Simulation summary

When NiAu (P-6m2) is calculated with DFT-PBE, the electronic density of states near the Fermi level (within about 0.2 eV) is 1.436 states/eV per atom, the average band velocity magnitude at EF is 2.453 10⁵ m/s, the spin polarization ratio near the Fermi energy is -67.66 % and the highest spin moment of any atom is 0.435 μ_B.
We ran RPBE on MoCrTe6 (Fm-3m) and found that its electronic density of states near the Fermi level (within about 0.2 eV) is 1.292 states/eV per atom, its spin polarization ratio near the Fermi energy is 13.50 % and its highest spin moment of any atom is 2.543 μ_B.